Simulation summary

DyCd2 (P6/mmm), (11-20) surface, 9.9 Å film by GGA-PBEsol -> spin polarisation near the Fermi level -69.76 %, largest spin moment on one atom 4.650 μB